Computed values

We ran LAK on r2SCAN geometries on heavily zinc-doped GaAlAs2 (P-4m2) with 12.5% aluminum-site substitution (1.4×10²¹ cm⁻³) (ordered alloy, periodic dopants in charge state q = 0, undoped lattice parameters from r2SCAN, w/o SOC) (remark: not checked against measurements) and found that its CBM-referenced Gamma-valley energy of the dopant-free host is 0.142 eV, its change from undoped to doped in the band-edge-referenced energy of the conduction valley at k = 0 is -0.016 eV, its energy of the conduction valley at 0.94 of the way from Γ to M relative to the band edge in the undoped host is 0.247 eV and its change upon doping in the energy offset from the CBM of the conduction valley at fractional position 0.94 on the path from Γ to M is 0.042 eV.